Computed values

tetragonal ZrO₂ (P42/nmc) whose O sites are 3.12% vacant, uncompensated, Zr₃₂O₆₂ cell, energetically most favorable orientation of this phase when held to the polar phase's (111) plane at +2% equibiaxial strain / DFT-PBEsol (remark: not checked against measurements; the tetragonal cell is distorted, and is tetragonal only on average; the atoms moved further after the cell was relaxed, which leaves some stress) / shortest edge of the pseudocubic cell 5.098 Å / middle edge of the pseudocubic cell 5.099 Å / longest edge of the pseudocubic cell 5.214 Å
freestanding (001)-oriented film of GeO₂ in the α-PbO₂ structure (Pbcn, 3 cation layers thick), indices based on a 4.3 × 5.3 × 4.8 Å unit cell, bare surfaces / r2SCAN+rVV10 (remark: not checked against measurements; it may have no barrier to the lower form; only metastable) / surface stress along the cell's 4.30 Å edge (positive if tensile) -2.19 N/m / surface stress perpendicular to the cell's 4.30 Å edge (positive if tensile) -0.83 N/m / magnitude of the shear surface stress along the cell's 4.30 Å edge 0.00 N/m
gas-phase ligand exchange between MoO₂Cl₂ and AlH₃ to form MoH(O)₂Cl and AlH₂Cl / r2SCAN-D4//ωB97X-D3(BJ) (remark: not checked against measurements) / transition-state enthalpy at 298 K (relative to the separated reactants, singlet path, step 2 of 2) -52.8 kJ/mol
Al-doped rutile TiO₂ with 2 Al replacing Ti and 1 O vacancy per 16 formula units, film orientation: (100), biaxial strain: +2%, space group: P1, configuration: lowest in energy found, axes: ideal rutile cell / r2SCAN+rVV10 (remark: this method missed its lab check; the rutile cell can't hold a distortion that may lower it; the cell is polar, so this may be a frozen ferroelectric's response; r2SCAN+rVV10 missed a lab check of how strain shifts anatase's soft mode; undoped rutile TiO2 comes out much too soft) / soft-mode frequency along a 85 cm-1 / soft-mode frequency along b 85 cm-1 / soft-mode frequency along c 103 cm-1 / soft-mode share of the ionic permittivity along a 0.19 / soft-mode share of the ionic permittivity along b 0.36 / soft-mode share of the ionic permittivity along c 0.26
a-InGaO (In:Ga = 1:1), O atom (bonded to 1 In and 2 Ga; 3.74 Å from the defect) at interstitial H (charge -1; as a hydroxyl; nearest metals Ga at 2.5 Å, Ga at 2.5 Å, Ga at 2.5 Å, In at 2.5 Å and Ga at 3.1 Å) / LAK on r2SCAN geometries (remark: such values missed their lab check; a learned potential made the glass; metals trap two of the electrons, and in HSE06 such forms are almost never as stable as charge +1; includes a lasting rearrangement of the glass) / quadrupole coupling C_Q of ¹⁷O 5.59 MHz
single Cu adatom on Ru(0001) with 0.25 ML Ti substituted into the top layer / r2SCAN+rVV10 (remark: not checked against measurements; the added element's arrangement is assumed) / hopping diffusion barrier in the easiest direction 0.417 eV
wurtzite AlN with In on 8.33% of the cation sites, (0001) film at +3% biaxial strain, one quasi-random Al44In4N48 cell, single domain / r2SCAN+rVV10 (remark: not checked against measurements) / elastic constant C11 333 GPa / elastic constant C12 97 GPa / elastic constant C13 103 GPa / elastic constant C33 288 GPa / elastic constant C44 122 GPa
dissociative ionization of gaseous B(OH)₂ by electron impact to give B(OH) + OH⁺ + 2 e⁻ / r2SCAN-D4//ωB97X-D3(BJ) (remark: not checked against measurements) / thermochemical threshold energy at 0 K 17.47 eV
Al2O3 on Al0.25Ga0.75N(0001), N atom (bonded to 3 Ga at 1.97 to 2.02 Å and 1 Al at 2.04 Å; 2.6 Å from the defect's centre; 0.7 Å into the Al0.25Ga0.75N from the interface at the N face (000-1) of Al0.25Ga0.75N) at an O vacancy (charge +2; 1.1 Å into the amorphous Al2O3 from the interface at the N face (000-1) of Al0.25Ga0.75N) in a stack / PBEsol ΔSCF on HSE06 geometries (remark: atoms' shifts narrowly missed their lab check; one small model of the interface; the glass has partly ordered; includes a wider rearrangement of the stack; not converged with the cell's size) / core-level N 1s binding-energy shift (relative to the mean line inside the Al0.25Ga0.75N without the defect) 0.50 eV / initial-state part of the N 1s shift (relative to the mean line inside the Al0.25Ga0.75N without the defect) 0.68 eV
polar orthorhombic (Pca21) ZrO₂, (011) film, εxx = εyy = +2% / r2SCAN+rVV10 / mean Born effective charge of Zr 5.37 e / mean Born effective charge of O -2.68 e
conversion of the SiIOC(CH₃)(CHC(CH₃)(O)) adsorbate to acetylacetonate and SiI adspecies at the Si-terminated (011) face of PtSi (Miller indices for a unit cell with b < a < c), acac: acetylacetonate / harmonic transition-state theory on rev-vdW-DF2 (remark: this method missed its lab check on barriers; a much lower path may exist) / log10 of the forward rate constant in s⁻¹ (200 °C) -2.2 / log10 of the forward rate constant in s⁻¹ (300 °C) 0.7 / log10 of the forward rate constant in s⁻¹ (400 °C) 2.8 / log10 of the backward rate constant in s⁻¹ (300 °C, per site at unit coverages) 4.3
clean (110) surface of molybdenum, inhibitor layer of CF3C2H4SH (bound by CF3C2H4SH → C3H4SF3* + ½ H2), cell footprint 1.54 nm² / rev-vdW-DF2//r2SCAN+rVV10 (remark: r2SCAN+rVV10 missed its lab check on layers' densities and losses; its electronic state is in doubt) / reaction energy per added molecule (from 0 to 0.7 per nm²) -2.61 eV / reaction energy per added molecule (from 0.7 to 1.3 per nm²) -2.71 eV / reaction energy per added molecule (from 1.3 to 2 per nm²) -2.66 eV / reaction energy per added molecule (from 2 to 2.6 per nm²) -2.65 eV / reaction energy per added molecule (from 2.6 to 3.3 per nm²) -2.62 eV / reaction energy per added molecule (from 3.3 to 3.9 per nm²) -2.64 eV
Si-Ge bond breaking by H2O in the water-solvated Si(GeH₃)₂(OH)-GeH₃ cluster model of SiGe, associative pathway in pure water, 3 extra explicit H2O / PBE0-D3(BJ)/SMD//B3LYP-D4 (remark: this method missed its lab check) / Gibbs energy of the reactant complex relative to the separated reactants (25 °C) 7.3 kJ/mol / Gibbs energy of the first intermediate relative to the separated reactants (adduct, 25 °C) 78.7 kJ/mol / Gibbs energy of the second transition state relative to the separated reactants (H transfer, 25 °C) 89.6 kJ/mol / Gibbs energy of the second intermediate relative to the separated reactants (adduct, 25 °C) 88.9 kJ/mol / Gibbs energy of the third transition state relative to the separated reactants (Si-Ge breaks and H transfer, 25 °C) 89.1 kJ/mol / Gibbs energy of the third intermediate relative to the separated reactants (with the bond broken and a new group on the center, 25 °C) 69.9 kJ/mol
third intermediate in the aqueous cleavage of the Si-O bond of Si(NH2)3-OSiH3 (a cluster model of silicon oxynitride) by water, 3 further explicit waters, in pure water, associative path; at this point: adduct / B3LYP-D4/C-PCM / Si-O distance (bond to the leaving group) 1.672 Å
β-Si₃N₄, pair made of an O dopant on a N site and a Si-site vacancy, lowest formation energy configuration for each q / hybrid DFT (HSE06) (remark: not checked against measurements) / change in formation energy at a hydrostatic volume change of -1.5% (charge -3, Fermi level at the valence band top) 86 meV / change in formation energy at a hydrostatic volume change of +1.5% (charge -3, Fermi level at the valence band top) -115 meV / change in formation energy at -2% biaxial strain in the (001) plane (charge -3, Fermi level at the valence band top) -43 meV / change in formation energy at +2% biaxial strain in the (001) plane (charge -3, Fermi level at the valence band top) -218 meV / change in formation energy at -1% strain under uniaxial stress along [100] in the most favourable orientation (charge -3, Fermi level at the valence band top) -60 meV / change in formation energy at +1% strain under uniaxial stress along [100] in the most favourable orientation (charge -3, Fermi level at the valence band top) -90 meV
wurtzite GaN with a Sc cation site fraction of 41.7% and every dopant column along c fully occupied, fully relaxed Ga₂₈Sc₂₀N₄₈ supercell, single-domain / DFT (LDA) (remark: not checked against measurements) / piezoelectric constant e33 2.05 C/m² / piezoelectric constant e31 -0.59 C/m² / piezoelectric constant e15 -0.27 C/m² / piezoelectric constant e31,f of a clamped film -1.86 C/m²
reaction Ir(CH2CHCH2)3(g) + 9 (CH3)2NNH2(g) → Ir(s) + 9 CH3NCH2(g) + 9 HCN(g) + 33/2 H2(g) / ωB97M(2) with measured sublimation enthalpies (remark: the same calculation in ωB97M-V missed its lab check) / reaction enthalpy at 298 K 11.25 eV
gas-phase reaction GaMe2(SH) → GaMe2 + SH / ωB97M(2)//PBE0-D3(BJ) (remark: not checked against measurements) / bond dissociation enthalpy at 298 K 377.1 kJ/mol
polar o-Hf₀.₅Zr₀.₅O₂ with 6.25% of the cations replaced by Ce, (001) film, in-plane biaxial strain -1%, a single quasi-random Hf₁₅Zr₁₅Ce₂O₆₄ configuration / r2SCAN+rVV10 / volume per cation site 33.54 Å³ / mean polar displacement of the anions from their fluorite sites 0.286 Å / mean in-plane stress (positive if tensile) -4.7 GPa
ScF₃ (bulk) in Pm-3m, etch reaction ScF3(s) + HCl(g) → ScF2Cl(g) + HF(g) / HSE06-D3(BJ)//r2SCAN+rVV10 (remark: only r2SCAN+rVV10 has a lab check's verdict) / overall reaction energy per atom removed 3.75 eV
the gas-phase dissociation HfH2Cl⁺ → HfH2⁺ + Cl / ωB97M-V//ωB97X-D3(BJ) (remark: not checked against measurements) / dissociation energy at 0 K 5.06 eV
gaseous AsOBr, name: bromooxoarsenic / ωB97M-V without VV10//ωB97X-D3(BJ) (remark: not checked against measurements) / mean static electronic polarizability 8.15 Å³
Ge(100)-(2×1), with one H on each dimer atom, etch step (*Ge)2(*GeH)GeH + H2O(g) + H2O(g) → (*Ge)(*GeH)GeH(OH) + *GeH + H2O(g) (H2O breaking the Ge-Ge back bond, with a second H2O as the proton's relay), 1.28 nm² cell / transition-state theory on HSE06-D3(BJ)//r2SCAN+rVV10 with a ωB97M-V cluster correction (remark: r2SCAN+rVV10 missed its lab check on barriers) / log10 of the rate constant of crossing the barrier in s⁻¹ (from the adsorbed state, 25 °C) -24.6 / log10 of the rate constant of crossing the barrier in s⁻¹ (from the adsorbed state, 250 °C) -9.9 / log10 of the rate constant of crossing the barrier in s⁻¹ (from the adsorbed state, 600 °C) -2.1
gas-phase reaction CH2CCHC(CH2)OH → CH2CCHCCH + H2O / RPBE//PBE0-D3(BJ) (remark: not checked against measurements) / reaction enthalpy at 298 K 115.5 kJ/mol